Computed values

- Hf2Zr2O in P4/mmm: r2SCAN density of electronic states g(E) within roughly 0.2 eV on either side of the Fermi level 0.677 states/eV per atom
- Ta2WSi6 in C222: r2SCAN+SOC density of electronic states g(E) within roughly 0.2 eV on either side of the Fermi level 0.261 states/eV per atom